ZB indium monophosphide, substitutional As impurity at the In site, charge state +1, 1 unpaired electron by GGA-PBEsol (remark: from a small supercell, whose images affect the defect strongly) -> As–P distance to the 4 nearest P neighbors 2.46 Å, radial force constant kr between As and each of its 4 nearest P neighbours 3.5 eV/Å²